DFT results

- tetragonal YCo₂P₂ in I4/mmm, No. 139: OFR2 mean density of states in a window of roughly ±0.2 eV centred on EF 0.377 states/eV per atom, spin polarization near the Fermi level 5.41 %, maximum spin magnetic moment on a single atom 0.683 μ_B
- rhombohedral Sc₃S₂ in R-3m, No. 166, +6.75% shear strain between [11-20] and [0001]: r²SCAN+rVV10 mean density of states in a window of roughly ±0.2 eV centred on EF 0.865 states/eV per atom
- Cs2KAuF6 in Fm-3m, on the lattice of Cs2KCuF6: r2SCAN (remark: doubtful: a missing or small moment may come from starting with too little spin, or none) mean density of states in a window of roughly ±0.2 eV centred on EF 1.004 states/eV per atom
- tetragonal ordered Mg₃Al₀.₅In₀.₅ in P4/mmm, No. 123: LAK mean density of states in a window of roughly ±0.2 eV centred on EF 0.400 states/eV per atom
- ScTiN2 in R-3m: SG4 mean density of states in a window of roughly ±0.2 eV centred on EF 0.312 states/eV per atom, mean Fermi velocity ⟨vF⟩ 5.993 10⁵ m/s, free-carrier plasma energy averaged over all directions 5.814 eV, in-plane Drude plasma frequency 5.798 eV, intraband plasma frequency ωp (E ∥ c) 5.847 eV, directionally averaged resistivity–mean free path product 9.707 10⁻¹⁶ Ω m²
- hexagonal HfPdGa in P-6m2, No. 187: WC mean density of states in a window of roughly ±0.2 eV centred on EF 0.636 states/eV per atom
- Sc3Pt2Ga in P4/mmm: LDA mean density of states in a window of roughly ±0.2 eV centred on EF 0.525 states/eV per atom
- tetragonal ZrIr₂Zn in P4/mmm, No. 123, -1.5% biaxial strain in the (110) plane: vdW-DF3-opt1 mean density of states in a window of roughly ±0.2 eV centred on EF 0.219 states/eV per atom, mean Fermi velocity ⟨vF⟩ 5.717 10⁵ m/s, E_strain 9.381 meV/atom, avg. in-plane stress (+ = tension) -6.426 GPa
- cubic ZnHfPtPd in F-43m, No. 216: vdW-DF-cx mean density of states in a window of roughly ±0.2 eV centred on EF 0.508 states/eV per atom, mean Fermi velocity ⟨vF⟩ 5.792 10⁵ m/s
- rhombohedral ordered Sn₀.₆Ge₀.₁Si₀.₃ in R3m, No. 160: PBEsol (remark: doubtful: the k-mesh, or the interpolation on it, may be too coarse) mean density of states in a window of roughly ±0.2 eV centred on EF 0.141 states/eV per atom
- hexagonal Zr₃Rh₂In₃ in P-62m, No. 189: HSE12s mean density of states in a window of roughly ±0.2 eV centred on EF 0.346 states/eV per atom
- hexagonal IrZn₂Ge in P6₃/mmc, No. 194: PBEsol mean density of states in a window of roughly ±0.2 eV centred on EF 0.199 states/eV per atom, GH 56.33 GPa, aggregate Young's modulus Y (VRH) 150.7 GPa, elastic modulus C11 277.4 GPa, elastic modulus C12 186.4 GPa, elastic modulus C13 56.80 GPa
- rhombohedral In₅N₄P in R3m, No. 160, -2.25% uniaxial strain along [0001], other dimensions held: HSE06 mean density of states in a window of roughly ±0.2 eV centred on EF 0.058 states/eV per atom, E_strain 6.257 meV/atom, σ (uniaxial, tension positive) -5.228 GPa
- tetragonal TiCuAl₂ in P4mm, No. 99: HSE06 mean density of states in a window of roughly ±0.2 eV centred on EF 0.449 states/eV per atom, mean Fermi velocity ⟨vF⟩ 6.059 10⁵ m/s
- rhombohedral PdNi₂Sn₄ in R-3m, No. 166, at 16 GPa: TASK mean density of states in a window of roughly ±0.2 eV centred on EF 0.270 states/eV per atom
- tetragonal IrPt₂Pd in P4/mmm, No. 123: r²SCAN+SOC mean density of states in a window of roughly ±0.2 eV centred on EF 1.524 states/eV per atom
- W6PtAl in Pm-3, on the lattice of Nb6PtAl: r2SCAN mean density of states in a window of roughly ±0.2 eV centred on EF 0.458 states/eV per atom
- trigonal WZrS₂Se₂ in P3m1, No. 156, +1.6% biaxial strain in the (0001) plane: LDA mean density of states in a window of roughly ±0.2 eV centred on EF 0.317 states/eV per atom
- rhombohedral B₃AlAsSb₃ in R3m, No. 160, on the lattice of B3AlPSb3: HSEsol mean density of states in a window of roughly ±0.2 eV centred on EF 0.149 states/eV per atom
- orthorhombic BaSrPt₂Ge₆ in Amm2, No. 38: SOGGA mean density of states in a window of roughly ±0.2 eV centred on EF 0.317 states/eV per atom
- trigonal ordered Sn₀.₅Ge₀.₅ in P-3m1, No. 164: r2SCAN mean density of states in a window of roughly ±0.2 eV centred on EF 0.188 states/eV per atom, mean Fermi velocity ⟨vF⟩ 4.432 10⁵ m/s, free-carrier plasma energy averaged over all directions 2.191 eV, in-plane Drude plasma frequency 2.482 eV, intraband plasma frequency ωp (E ∥ c) 1.440 eV, directionally averaged resistivity–mean free path product 57.46 10⁻¹⁶ Ω m²
- hexagonal VCu₂ in P6/mmm, No. 191: LDA mean density of states in a window of roughly ±0.2 eV centred on EF 0.377 states/eV per atom, mean Fermi velocity ⟨vF⟩ 3.864 10⁵ m/s
- trigonal Ga₃AlAsSb₃ in P3m1, No. 156: PBEsol mean density of states in a window of roughly ±0.2 eV centred on EF 0.039 states/eV per atom, GH 30.82 GPa, aggregate Young's modulus Y (VRH) 77.91 GPa, elastic modulus C11 98.47 GPa, elastic modulus C12 37.10 GPa, elastic modulus C13 25.95 GPa
- tetragonal ZrV₂N in P4/nmm, No. 129: rSCAN mean density of states in a window of roughly ±0.2 eV centred on EF 0.812 states/eV per atom